Simulation summary

According to HSE06, Tl5TaS4Cl2 in Amm2 has a calculated band gap of 2.41 eV.

At the r2SCAN level, KS2AtO8 in C2/m shows a distance to the convex hull of 0.0 meV per atom, a density of 3.68 g/cm^3 and a SOC-corrected formation energy of -1.367 eV per atom.

At the r2SCAN+rVV10 level, C8H8Cl2CuNO2 in P-1 shows a Cu–Cl nearest-neighbor distance of 2.22 Å.

According to HSE06, SrIrIO6 in P312 has a calculated smallest direct gap of 2.58 eV, a calculated E_gap with SO coupling of 1.92 eV and a calculated smallest direct gap including spin–orbit coupling (SOC) of 2.16 eV.

At the r2SCAN+U level, TlAg2NiF8 in P2/m shows a distance to the convex hull of 43 meV per atom, a density of 5.91 g/cm^3 and a SOC-corrected formation energy of -1.740 eV per atom.

At the r2SCAN+U level, CuCoAlO4 in P4122 shows a number of 2p electrons per oxygen atom in filled states of 5.1 and a centroid of the occupied O 2p PDOS (E_VBM = 0) of -3.54 eV.

At the r2SCAN level, Li4ZrTiO6 in C2 shows an atomic volume of 9.6 Å^3/atom.

At the r2SCAN level, Zr3TaN4 in R-3m shows a CIE L* of 96, an a* value of 0.00, a CIELAB yellow-blue coordinate b* of 6 and a C*_ab of 6.

At the r2SCAN level, ScHf4Fe5 in P4/mmm shows an atomic volume of 15.2 Å^3/atom.

At the r2SCAN level, La2Rh3ZnGe4 in P-4m2 (remark: metallic, and in good metals electrons carry most of the heat) shows a B/G ratio of 3.73, a speed of longitudinal sound waves of 4.51 km/s, a transverse wave speed c_T of 2.00 km/s, an average sound speed v_avg of 2.26 km/s, a Debye temperature T_D of 252 K and a minimal lattice thermal conductivity (k_min) of 0.67 W/(m·K).

At the r2SCAN level, K2Th(AsO4)2 in P21/c shows a B_0 of 49 GPa.

According to r2SCAN, NbV4W3 in Pmmm has a reflectance at 450 nm of 55 %, a reflectance at 550 nm of 57 %, a reflectance at 633 nm of 56 % and a reflectance at 650 nm of 55 %.

According to r2SCAN, Zr2Pt2InSb in I-42d has a ΔE_f of -1.11 eV per atom.

At the r2SCAN+U level, MnFe2F6 in P42/mnm shows an avg. spin mag. moment per Mn (own + induced) of 5 μ_B and an avg. spin mag. moment per Fe (own + induced) of 4 μ_B.

At the r2SCAN+rVV10 level, KNpH2Br8 in P-1 shows a net spin moment of 0.00 μB/atom.

According to r2SCAN, TaNbMo in I4mm has a Nb–Mo nearest-neighbor distance of 2.77 Å and a Ta–Mo nearest-neighbor distance of 2.77 Å.

According to r2SCAN, Ba2AcSbO6 in C2/m has a distance to the convex hull of 0.0 meV per atom, a cohesive energy of 5.53 eV per atom, a density of 7.12 g/cm^3 and a SOC-corrected formation energy of -2.808 eV per atom.

At the r2SCAN with spin–orbit coupling level, Ca2BiSbO6 in R3 shows a VB spin splitting of 0.00 meV, a conduction band spin-splitting energy of 76 meV and a conduction-band spin-splitting constant α of 0.51 eV Å.

At the HSE06 level, K3TaSe4 in Pnma shows a calculated smallest direct gap of 3.05 eV, a calculated E_gap with SO coupling of 3.02 eV and a calculated smallest direct gap including spin–orbit coupling (SOC) of 3.02 eV.

According to r2SCAN, Ca3Rh2H12 in P-3m1 has a Rh–H nearest-neighbor distance of 1.64 Å and a Ca–H nearest-neighbor distance of 2.41 Å.

At the r2SCAN shifted to the HSE06 gap level, BaCrO4 in P21/c shows a direct absorption edge (α = 1 μm⁻¹) of 4.41 eV, a calculated absorption onset relative to the band gap of 0.04 eV, a direct absorption edge (α = 10 μm⁻¹) of 4.53 eV, a 589 nm absorption coefficient due to k-conserving transitions of 0.00 per μm and a maximum theoretical PV efficiency for a 0.5-micrometer-thick absorber (direct absorption only) of 0.0 %.

At the r2SCAN level, Ba2HfF8 in Cm shows an absolute value of eQV_zz/h at the hafnium nucleus of 2410 MHz and a highest Hf NQR frequency of 512 MHz.

According to r2SCAN, Y3Ir8B6 in Fmmm has an average Bader volume of Y of 14.0 Å³, an average Bader volume of Ir of 18.0 Å³ and an average Bader volume of B of 7.4 Å³.

At the r2SCAN+U level, Ag2Ni3Cl8 in C2/m shows an atomic volume of 21.4 Å^3/atom.